Calculated properties

According to r2SCAN meta-GGA, Pt2Ru3Ta3 (Pmmm) has a bulk modulus B of 278 GPa.
According to r2SCAN meta-GGA, Sn6Pt5Mg4 (R3m) has a CIELAB lightness of 82, a CIELAB a* (+ red, − green) of 2, a colour coordinate b* of 26 and a chroma C* of 26.
At the r2SCAN+rVV10 level, C2H8Co3O10S2 (P2_1/c) shows a closest H–O contact distance of 0.97 Å, a closest H–C contact distance of 1.09 Å, a closest O–S contact distance of 1.46 Å and a closest Co–O contact distance of 2.00 Å.
According to r2SCAN meta-GGA, VNi6Rh2 (C2/m) has a V-site Vzz of 1.68 ×10²¹ V/m², an asymmetry parameter η of the V EFG tensor of 0.15, an unsigned quadrupole coupling constant (QCC) of V of 2.12 MHz, a highest NQR transition frequency for V of 0.453 MHz, a Rh-site Vzz of -4.10 ×10²¹ V/m² and an asymmetry parameter η of the Rh EFG tensor of 0.09.
At the r2SCAN meta-GGA level, AgY2O4 (I4/mmm) shows a shear modulus of 41.5 GPa, an E-modulus of 114 GPa, a Poisson's ratio ν of 0.37, a crystal density of 6.25 g/cm^3, a bulk modulus of elasticity of 140 GPa and a universal anisotropy index A^U of 28.
According to r2SCAN meta-GGA, Mg2Cu3SbO6 (R-3c) has a closest Cu–O contact distance of 1.84 Å, a closest Sb–O contact distance of 2.00 Å and a closest Mg–O contact distance of 2.09 Å.
According to r2SCAN+rVV10, Na2K2SeS (P4mm) has a conduction-band effective mass parallel to the ab plane of 0.31 m_e and an effective mass of electrons along the crystallographic c axis of 0.29 m_e.
According to r2SCAN meta-GGA, α-lanthanum disulfide has a ratio of bulk modulus to shear modulus of 1.90, a longitudinal speed of sound of 5.10 km/s, a transverse sound velocity of 2.84 km/s, a vm of 3.16 km/s, a characteristic Debye temperature Θ of 329 K and a minimum lattice thermal conductivity κ_min of 0.73 W/(m·K).
At the r2SCAN+rVV10 shifted to the HSE06 gap level, CeK3P2 (Ibam) shows a zero-frequency electronic refractive index of 2.23, a high-frequency dielectric constant of 4.96, an index of refraction at 589 nm of 2.47, a long-wavelength Δn of 0.210, a birefringence at 589 nm of 0.371 and a threshold energy for direct absorption of 1 per micrometer of 2.00 eV.
At the HSE06 hybrid DFT level, TiCrLi2Se4 (P2/m) shows a calculated energy band gap of 1.08 eV.
According to r2SCAN meta-GGA, Ag12ZnAl6 (R-3) has a stiffness coefficient c15 of -16.9 GPa.
According to r2SCAN+rVV10, WTa2S6 (C2/m) has a PDOS(EF) of tantalum 5d orbitals per eV per atom of Ta of 0.39, a PDOS(EF) of tungsten 5d orbitals per eV per atom of W of 0.84 and a PDOS(EF) of sulfur 3p orbitals per eV per atom of S of 0.15.
According to HSE06 hybrid DFT, VCd2Tl3F9 (P-3m1) has a calculated energy band gap of 1.45 eV.
At the r2SCAN meta-GGA level, TaRuPdPt (Pmmm) (remark: metallic, and in good metals electrons carry most of the heat) shows a ratio of bulk modulus to shear modulus of 1.98, a longitudinal speed of sound of 5.34 km/s, a transverse sound velocity of 2.94 km/s, a vm of 3.27 km/s, a characteristic Debye temperature Θ of 395 K and a minimum lattice thermal conductivity κ_min of 1.0 W/(m·K).
At the r2SCAN+rVV10 level, PbRb2O2 (P-1) shows an average partial charge on rubidium by Bader partitioning of 0.81 e, an average partial charge on lead by Bader partitioning of 0.99 e and an average partial charge on oxygen by Bader partitioning of -1.30 e.
According to r2SCAN meta-GGA, SnInCu2S4 (I-42m) has a Cu-site Vzz of -0.48 ×10²¹ V/m², an asymmetry parameter η of the Cu EFG tensor of 0.00, an unsigned quadrupole coupling constant (QCC) of Cu of 2.56 MHz, a highest NQR transition frequency for Cu of 1.28 MHz, an In-site Vzz of -2.95 ×10²¹ V/m² and an asymmetry parameter η of the In EFG tensor of 0.00.
At the r2SCAN meta-GGA level, GaPd5Sb (P4/mmm) shows an interband contribution to ε2 at 3 eV of 10 and an interband contribution to ε2 at 5 eV of 5.7.
According to r2SCAN meta-GGA, Mg7Sc6 (R-3m) has an average partial charge on scandium by Bader partitioning of 0.74 e.
According to r2SCAN meta-GGA, strontium nitride (R-3) has a PDOS(EF) of strontium 4d orbitals per eV per atom of Sr of 0.006 and a PDOS(EF) of nitrogen 2p orbitals per eV per atom of N of 0.059.
According to r2SCAN meta-GGA, In3PtY3Ge2 (P-62m) has an interband contribution to ε2 at 3 eV of 19 and an interband contribution to ε2 at 5 eV of 7.2.
At the r2SCAN+rVV10 level, C2H4AgN3S2 (P2_1/c) shows an average partial charge on silver by Bader partitioning of 0.42 e, an average partial charge on carbon by Bader partitioning of 0.83 e, an average partial charge on nitrogen by Bader partitioning of -1.33 e, an average partial charge on hydrogen by Bader partitioning of 0.48 e and an average partial charge on sulfur by Bader partitioning of -0.01 e.
According to r2SCAN meta-GGA, MgAuZnGa (R3m) has a Fermi-level DOS including spin-orbit effects of 0.26 per eV per atom.
At the r2SCAN meta-GGA level, Ru5MnZr6 (Immm) shows an interband contribution to ε2 at 3 eV of 22 and an interband contribution to ε2 at 5 eV of 14.
At the r2SCAN meta-GGA level, Pt2MnIn (I4/mmm) shows a Fermi-level DOS including spin-orbit effects of 0.31 per eV per atom.
According to r2SCAN meta-GGA, NbRu2Si (P4/mmm) has a bare intraband plasma frequency ħω_p of 5.90 eV, a smallest eigenvalue of the unscreened plasma frequency tensor of 3.11 eV, a fraction of incident sunlight absorbed by an opaque specimen of 43 %, a T_vis of a 10 nm film of 19 %, a spectral width of the indefinite-permittivity range of 0.30 eV and a mean ε2 over 800–2500 nm (interband only, no Drude term) of 17.
At the r2SCAN meta-GGA level, Ti3Ru4Sn (Pmmm) shows a cell volume per atom of 14.9 A^3/atom.
According to r2SCAN meta-GGA, RhPd6Zn5 (Cmmm) has a bare intraband plasma frequency ħω_p of 3.93 eV, a smallest eigenvalue of the unscreened plasma frequency tensor of 3.27 eV, a plasmonic figure of merit −ε′/ε″ at 633 nm of 0.43, a fraction of incident sunlight absorbed by an opaque specimen of 35 %, a T_vis of a 10 nm film of 24 % and a spectral width of the indefinite-permittivity range of 0.00 eV.
At the r2SCAN meta-GGA level, Zn11LaGe (C2/m) shows a bare plasma frequency ωpl of 5.27 eV, a Fermi-surface rms average of vF of 7.86 ×10⁵ m/s, a figure of merit ρ0λ of 15.3 ×10⁻¹⁶ Ω m², an ωp,min of 4.68 eV, a maximum Drude plasma frequency of 6.21 eV and a product of bulk resistivity and mean free path (ρ0λ) along the optimal axis of 11.6 ×10⁻¹⁶ Ω m².
At the r2SCAN meta-GGA level, MnSe (Amm2) shows a max. atomic-sphere spin moment ms of 4.25 μ_B.
At the r2SCAN meta-GGA level, Ta6V3Ni3C2 (Imm2) shows a Ta 5d electron count per atom (filled states) of 4.0, an EF-referenced center of mass of the occupied Ta 5d partial DOS of -2.72 eV, a V 3d electron count per atom (filled states) of 4.0, an EF-referenced center of mass of the occupied V 3d partial DOS of -1.85 eV, a Ni 3d electron count per atom (filled states) of 8.7 and an EF-referenced center of mass of the occupied Ni 3d partial DOS of -2.54 eV.
According to r2SCAN+rVV10, C16H12BrClO2S (P-1) has an n-type DOS effective mass of 5.2 m_e, a NC (300 K) of 3e+20 per cm³, an energy offset of the second conduction band from the first of 0.25 eV, a hole mass of 6.2 m_e, a hole DOS effective mass of 4.9 m_e and an effective density of states in the valence band at room temperature of 2.7e+20 per cm³.
According to r2SCAN meta-GGA, GaInSr6 (I4/mmm) has a bare plasma frequency ωpl of 3.18 eV, a Fermi-surface rms average of vF of 4.93 ×10⁵ m/s, a figure of merit ρ0λ of 25.6 ×10⁻¹⁶ Ω m², an ωp,min of 3.17 eV, a maximum Drude plasma frequency of 3.21 eV and a product of bulk resistivity and mean free path (ρ0λ) along the optimal axis of 24.1 ×10⁻¹⁶ Ω m².